At the DFT-PBEsol level, χ-WCo3 (-1.5% equibiaxial strain in (10-10)) shows a DOS within ~0.2 eV of EF of 0.810 states/eV per atom, a spin polarization around the Fermi energy of -1.24 %, a maximum atom-resolved spin moment of 0.244 μ_B, a strain energy of 9.787 meV/atom and a mean in-plane normal stress in the tension-positive convention of -9.350 GPa.

According to r²SCAN+SOC, rhombohedral LaCuGa2 in R-3m, rhombohedral has a DOS within ~0.2 eV of EF of 0.466 states/eV per atom and an average vF of 5.438 10⁵ m/s.

According to DFT (LDA), rhombohedral ordered AlP0.75As0.25 in R-3m, rhombohedral has a DOS within ~0.2 eV of EF of 0.302 states/eV per atom.

According to SCAN+rVV10, cubic Y4N3 in Pm-3m, cubic has a DOS within ~0.2 eV of EF of 0.362 states/eV per atom.

At the r²SCAN+SOC level, monoclinic Lu3HfPd4 in Cm, monoclinic (uniaxial strain ε = +1.6% along [001]) shows a DOS within ~0.2 eV of EF of 0.559 states/eV per atom.

At the DFT-PBEsol level, tetragonal V3Au2 in I4/mmm, tetragonal shows a DOS within ~0.2 eV of EF of 0.769 states/eV per atom, an isotropic shear modulus μ (Hill approximation) of 57.44 GPa, a modulus of elasticity (Hill average) of 156.8 GPa, a c11 of 268.9 GPa, a c12 of 146.1 GPa and a c13 of 170.1 GPa.

According to DFT-PBEsol, hexagonal MgYZn4 in P6/mmm, hexagonal has a DOS within ~0.2 eV of EF of 0.459 states/eV per atom, an isotropic shear modulus μ (Hill approximation) of 37.25 GPa, a modulus of elasticity (Hill average) of 95.31 GPa, a c11 of 146.2 GPa, a c12 of 34.00 GPa and a c13 of 57.85 GPa.

According to optB88-vdW, tetragonal CuAuIn4 in P4/mmm, tetragonal has a DOS within ~0.2 eV of EF of 0.382 states/eV per atom.

According to DFT-r2SCAN, tetragonal BaAg2Sn2 in I4/mmm, tetragonal (+1.5% equibiaxial strain in (100)) has a DOS within ~0.2 eV of EF of 0.365 states/eV per atom, a strain energy of 4.156 meV/atom and a mean in-plane normal stress in the tension-positive convention of 1.589 GPa.

At the r²SCAN+SOC level, trigonal Lu3C2 in P-3m1, trigonal (in the unit cell of Y3C2) shows a DOS within ~0.2 eV of EF of 0.266 states/eV per atom.

As measured, unstrained VPt3 (phase not stated) has an ordered moment of 1 μB (for V, 1.7 K, atomically ordered). According to DFT-PBEsol, VPt3 in Pm-3m (+2% uniaxial strain along [111]) has a DOS within ~0.2 eV of EF of 1.085 states/eV per atom, a spin polarization around the Fermi energy of 74.04 %, a maximum atom-resolved spin moment of 1.435 μ_B, a strain energy of 6.764 meV/atom and a uniaxial stress σ (positive in tension) of 7.325 GPa.

According to optB88-vdW, rhombohedral V4W in R-3m, rhombohedral has a DOS within ~0.2 eV of EF of 1.462 states/eV per atom.